Computed values

Q: What does PBEsol ΔSCF on r2SCAN+rVV10 geometries give for a surface Ru atom (bonded to 6 Al and 4 Ru, and to 2 F of the adsorbate; 0.1 Å above the adsorbate-free surface's top heavy atom) beside reacted CF3 (split into CF (on Ru) and 2 × F (on Al and Ru)) on clean RuAl(110) surface (at a coverage of 1.00/nm²) (remark: its lab check passed, but had no case like this; other products may be lower)?
A: The binding energy offset of the ruthenium 3d5/2 photoemission peak from the substrate's own peak is -0.09 eV.